{"compound": "O vacancy with added N near the amorphous SiO2/amorphous InGaZnO4 interface (model 2)", "system": "6.6 Å from interface 1 on the amorphous InGaZnO4 side", "method": "HSE06", "remark": "one site in one model; shallow levels aren't counted; includes a wider rearrangement of the stack", "stable charge state at the a-InGaZnO4 VBM [e]": 4, "q at E_F = E_CBM of amorphous InGaZnO4 [e]": -1}
{"compound": "interstitial O near the interface of amorphous Al2O3 on amorphous InGaZnO4", "system": "1.5 Å into the amorphous InGaZnO4 from interface 1, bonded to 1 O at charge +2, bonded to 1 Al + 1 Ga at charge -2", "method": "HISS", "remark": "one site in one model; shallow levels aren't counted; includes a wider rearrangement of the stack; the defect moves or rebonds away from this site; its depth differs with its charge", "stable charge state at the a-InGaZnO4 VBM [e]": 2, "q at E_F = E_CBM of amorphous InGaZnO4 [e]": -2}